Q: What does SCAN+rVV10 give for monoclinic C34H16 (space group P21/c) (under biaxial strain of -2.25% in the (001) plane, other dimensions fixed)?
A: The calculated smallest direct gap is 1.618 eV.

Task: estimate the CAM-B3LYP result for trigonal ordered Ga0.75Al0.25Se0.625S0.375 (space group P3m1) (pressurized to 1 GPa).
Answer: calculated smallest direct gap 4.931 eV

Q: What does evGW0@PBEsol give for tetragonal GeMg2Te4 (space group I-42m) (at the lattice parameters of Mg2SiTe4)?
A: The calculated smallest direct gap is 2.647 eV.

Task: estimate the DD-RSH-CAM result for trigonal AuScSe2 (space group P3m1).
Answer: calculated smallest direct gap 1.770 eV

Task: estimate the PBEsol0 result for ZrSn2Se3S3 (space group R3).
Answer: calculated smallest direct gap 2.184 eV

Task: estimate the hybrid DFT (HSE06) result for hexagonal ordered Hg0.5Zn0.5S0.5Se0.5 (space group P63mc).
Answer: calculated smallest direct gap 1.274 eV

Task: estimate the hybrid DFT (HSE06) result for Sc4Au4Te7Se (space group R3m).
Answer: calculated smallest direct gap 0.862 eV

Task: estimate the r²SCANh result for rhombohedral Br3Sn (space group R-3).
Answer: calculated smallest direct gap 3.294 eV

Task: estimate the vdW-DF2 result for Zn3InBiSe6 (space group R3).
Answer: calculated smallest direct gap 1.587 eV

Task: estimate the r²SCAN+D3(BJ) result for trigonal BrInSe (space group P3m1).
Answer: calculated smallest direct gap 2.169 eV

Task: estimate the HSE06+D3 result for triclinic C19H14F6N2 (space group P-1).
Answer: calculated smallest direct gap 2.721 eV

Q: What does DFT (LDA) give for Cs3Ag3P2 (space group R-3m)?
A: The calculated smallest direct gap is 1.431 eV.